First-principles data

Compound & Space group & experiment & Method & Heat of formation [eV atom⁻¹] \\
\hline
YBe2B4O8(BO3) & Pna21 & - & r²SCAN & -2.89 \\
3C-SiC & F-43m & formation enthalpy -0.338 eV/atom (cubic, beta, 298.15 K) & r²SCAN & -0.30 \\
SnTl$_{3}$Cs & Cmcm, #63 & - & r2SCAN+rVV10 & -0.15 \\
Nb$_{3}$Se$_{4}$ & P6$_{3}$/m, #176 & - & r2SCAN+D4 & -1.04 \\
Nd6Zn5 & Immm & - & r²SCAN & -0.26 \\
HfZrSb & I4/mmm & - & r²SCAN & -0.65 \\
LaIrO5 & P-1 & - & r²SCAN & -1.65 \\
AlSe & P6$_{3}$/mmc, #194 & - & rev-vdW-DF2 & -0.73 \\